At the r²SCAN level, AgMnLi2P2 in P-4m2, tetragonal shows a maximum atomic magnetic moment μ_max of 3.86 μB, a magnetization of 0.47 T, an absolute value of the spin polarization at EF of 100 % and a ferromagnetic stabilization energy relative to the lowest competing magnetic order of 48 meV per magnetic atom.

According to r²SCAN+U+rVV10, TcWCl7 in C2/m, monoclinic has a maximum atomic magnetic moment μ_max of 1.88 μB and a magnetization of 0.00 T.

According to r²SCAN, BeMnCrS4 in Pnma has a maximum atomic magnetic moment μ_max of 3.76 μB, a magnetization of 0.69 T, an absolute value of the spin polarization at EF of 100 % and a ferromagnetic stabilization energy relative to the lowest competing magnetic order of 40 meV per magnetic atom.

According to GGA-PBE, ThCr2Si2-type Co2SrP2 in I4/mmm, tetragonal has a maximum atomic magnetic moment μ_max of 0.40 μB, a magnetization of 0.11 T, an absolute value of the spin polarization at EF of 30 % and a ferromagnetic stabilization energy relative to the lowest competing magnetic order of 1 meV per magnetic atom.

According to r²SCAN+U, NiMnAsO4F in C2/c, monoclinic has a maximum atomic magnetic moment μ_max of 4.23 μB, a magnetization of 0.00 T and a ferromagnetic stabilization energy relative to the lowest competing magnetic order of -13 meV per magnetic atom.

According to r²SCAN+U, nickel oxide in P63/mmc, hexagonal has a maximum atomic magnetic moment μ_max of 1.65 μB, a magnetization of 0.00 T and a ferromagnetic stabilization energy relative to the lowest competing magnetic order of -98 meV per magnetic atom. Experiment gives NiO (Fm-3m) an ordered moment of 1.93 μB (for Ni).

At the r²SCAN+U level, manganese(II) oxide in Iba2, orthorhombic shows a maximum atomic magnetic moment μ_max of 4.00 μB, a magnetization of 0.00 T and a ferromagnetic stabilization energy relative to the lowest competing magnetic order of -115 meV per magnetic atom. As measured, MnO (phase not stated) has an ordered moment of 4.58 μB (for Mn, type-II antiferromagnetic phase).

At the r²SCAN level, NbFeMn2O6 in R3, rhombohedral shows a maximum atomic magnetic moment μ_max of 4.00 μB, a magnetization of 0.53 T and a ferromagnetic stabilization energy relative to the lowest competing magnetic order of -204 meV per magnetic atom.